DFT results

Compound; Symmetry; Case; Method; Remark; Result
Al3As2Ga5N6; P3m1; Ge dopant on an As site (next to 4 Ga), site fraction 1/6; LDA; -; density of states within about 0.4 eV of the Fermi level 0.118 states/eV per atom
BaSiTe3; P-1; (001) surface, 7.9 Å film; PBEsol; -; surface energy 0.24 J/m2
Ba3O9Sc2W; P-3m1; neutral vacancy on the Ba sublattice (site 1 of 2), periodic cell with 30 atoms; WC; doubtful: the moment doesn't fit the electron count, so bands are partly filled on this k-mesh; "net spin moment of the cell 1.323 μB; largest spin moment on one atom 0.366 μB"
Sc5CoGa4; P4/mmm; (110) surface, 6.8 Å film; PBEsol; -; work function 3.95 eV
CoNbTe2; P3m1; -; HSE06; -; "calculated widest gap near the Fermi level 0.849 eV; calculated gap between filled and empty levels 0.849 eV"
NiP3W2; C2/m; -; mBEEF; -; density of states within about 0.4 eV of the Fermi level 0.423 states/eV per atom
CoCuRuTi3; P4mm; W dopant on a Ti site (next to 4 Co, 4 Ru and 6 Ti), site fraction 1/12; PBEsol; -; density of states within about 0.4 eV of the Fermi level 0.964 states/eV per atom
Mo3V5(110) surface; P4/mmm; 6.4 Å thick layer; PBEsol; -; work function 4.83 eV
C4MoTiZr2; R3m; neutral vacancy on the Zr sublattice (site 2 of 2), 32-atom host supercell, chemical potentials taken from the elemental phases; HSE06; doubtful: it includes the strain energy of another functional's geometry; formation energy 8.42 eV
Ge3Ti5; P63/mcm; Cu dopant on a Ti site (15-fold site), site fraction 1/20; PBEsol; -; substitution energy 1.84 eV
CaHfO8Sr5; Immm; -; r²SCAN; -; bulk modulus 96 GPa
GaPdY(001) surface; Pnma; 7.5 Å thick layer; HSE06; -; work function 3.18 eV
Ca2Cl11Ge2INa4; P1; middle dopant–dopant configuration; r²SCAN; -; interaction energy of the pair (negative for attraction) -0.039 eV
NbTaW4; P-3m1; Zr dopant on a Ta site, site fraction 1/6; r²SCAN; -; "lattice constant a 4.534 Å; lattice constant c 5.569 Å; mean distance from the doped site to its 8 nearest neighbours 2.807 Å; change in volume per atom 0.468 %"
Ba3Br5PSr; Imm2; -; OFR2; doubtful: it includes the strain energy of another functional's geometry; formation energy -2.19 eV/atom
GaIn6N8Sc; C2/m; neutral vacancy on the In sublattice (site 2 of 3), periodic cell with 32 atoms; PBEsol; -; "net spin moment of the cell 2.907 μB; largest spin moment on one atom 0.331 μB"
Al2CoCu; Fm-3m; -; HSE06; doubtful: it includes the strain energy of another functional's geometry; formation energy -0.23 eV/atom
Nb2S5; C2/c; -; PET-OMAD-S (machine-learned potential); -; volume 20.4 Å³/atom
Bi3La4Te; I4/mmm; Pb dopant on a Bi site (site 2 of 2), 16.7% Pb substitution; r2SCAN+SOC; -; density of states within about 0.4 eV of the Fermi level 0.298 states/eV per atom
Au2In3PtSc3; P31m; Mg dopant on an In site, site fraction 1/9; r²SCAN; -; density of states within about 0.4 eV of the Fermi level 0.487 states/eV per atom
GeNiY2; -; (010)-oriented film, thickness t ≈ 8 Å (ordered-cell indices); optB88-vdW; -; density of states within about 0.2 eV of the Fermi level 0.525 states/eV per atom
C4VWZr2; -; (11-20)-oriented film, around 8 angstroms thick, outermost zirconium swapped out for niobium; PBEsol; -; "mean distance to the nearest neighbour 2.049 Å; height between the outermost atoms 6.527 Å"
Cs2MgPb; Cmcm; neutral Pb vacancy, 32-atom cell; PBEsol; doubtful; "net spin moment of the cell 0.208 μB; largest spin moment on one atom 0.011 μB"
HKS; R3m; Rb dopant on a K site, site fraction 1/12; HSE06; doubtful: it includes the strain energy of another functional's geometry; substitution energy 0.05 eV